Calculations on W–ligand bond cleavage in W((CH3)3CN)(N(CH3)2)* yielding W(N(CH3)2)* + (CH3)3CN* on W(110) with rev-vdW-DF2 (remark: an earlier saddle may be higher; the saddle is mainly another motion than the bond's breaking) yield a transition-state W–C bond length for the bond being broken of 2.60 Å, a magnitude of the imaginary frequency at the transition state in the rigid-slab approximation of 67 cm-1, a total net Bader charge of the adsorbed species in the TS geometry of -0.96 e and a zero-point energy correction to the forward activation energy of -0.03 eV.